crystal & case & theory & remark & ¹¹⁵In quadrupole coupling C_Q (eQV_zz/h) [MHz] \\
\hline
amorphous InGaZnO4 & In atom (bonded to 4 O; to 5 O without the defect; 3.93 Å from the defect) at interstitial H (charge -1; as a hydroxyl; nearest metals Ga at 2.3 Å, Ga at 2.4 Å, Zn at 2.4 Å, In at 2.6 Å and Zn at 2.7 Å) & HSE06 on r2SCAN geometries & such values missed their lab check, which had only other elements; a learned potential made the glass; it may ionize in a larger cell; metals trap two of the electrons, and in HSE06 such forms are almost never as stable as charge +1; includes a lasting rearrangement of the glass; the sign means little, as η is near 1 & -45 \\